{"compound": "RhAuZn2", "space_group": "Fm-3m", "method": "r2SCAN", "formation energy [eV/atom]": -0.34}